Calculated properties

Crystal & Method & Remark & Result \\
\hline
film of L12 TmIn₃(111) on rhombohedral Th₃N₄(0001) & r2SCAN+rVV10 & this method failed a lab check: work of separation & work of separation 1.28 J/m² \\
Cmme Pb2OClF(010) on Pna21 BiInO3(110) & r2SCAN+rVV10 & - & work of separation 0.42 J/m²; shortest distance across 2.63 Å; interface dipole 0.71 eV \\